Simulation summary

Formula & Space group & Case & Functional & Remark & Result \\
\hline
BaSbAs & P3m1, No. 156 & - & DFT (PBEsol) & - & formation enthalpy -0.74 eV/atom \\
W4Mo4Cr & Fmmm & (010) surface, 18.7 Å film & SG4 & - & density of states within about 0.2 eV of the Fermi energy 0.675 states/eV per atom \\
LuAlNb2O8 & P1, No. 1 & neutral niobium vacancy (5-fold site), 36 atoms/cell & r2SCAN meta-GGA & doubtful & calculated largest energy gap near the Fermi level 2.065 eV \\
TaIrCo6 & P4/mmm & In substituting for Ir, 1 in 4 & PBEsol+DMFT & - & largest paramagnetic-state d-shell local moment at long times 0.523 μB; largest equal-time local magnetic moment of any d shell 1.554 μB \\
W3GaAl3Ge2 & C2, No. 5 & cadmium incorporated on the aluminum sublattice (next to 3 Ga, 2 Ge and 5 W), on 1 of 9 sublattice sites & r2SCAN meta-GGA & - & a-axis lattice constant 4.860 angstrom; lattice constant b 8.413 angstrom; c lattice constant 6.697 angstrom; average nearest-neighbor distance at the 10-coordinate dopant site 2.798 angstrom; relative change in volume per atom 1.680 % \\
LaTaGe & P4/nmm & (100) surface, 10.1 Å film & DFT (PBEsol) & - & surface formation energy 1.67 J m⁻² \\
Pt2Te3 & C2/m, No. 12 & magnesium incorporated on the platinum sublattice (next to 3 Pt and 3 Te), on 1 of 12 sublattice sites & PET-MAD-S 1.6 (machine-learned potential) & doubtful: it includes the strain energy of another functional's geometry & ΔE_sub 0.05 eV \\
(11-20) MoMnGaC surface & P-3m1, No. 164 & 7.4-Å-thick slab & HSE06 hybrid DFT & doubtful: it includes the strain energy of another functional's geometry & surface formation energy 2.00 J m⁻² \\